Computed values

crystal, symmetry, system, method, remark, surface formation energy [J/m^2]
NiCuSe2S2, P2/m, "(110) surface, 5.8 Å slab", GGA-PBE, doubtful: it includes the strain energy of another functional's geometry, 0.07
Sc2In2AlN5, C2/m, "(100) surface, 18.3 Å film", GGA-PBE, doubtful: it includes the strain energy of another functional's geometry, 2.42
Fe3C2, I4/mmm, "(110) surface, 6.0 Å slab", GGA-PBE, -, 0.71
MgGeO2, Pnma, "(001) surface, 15.1 Å slab", SCAN, doubtful: it includes the strain energy of another functional's geometry, 0.55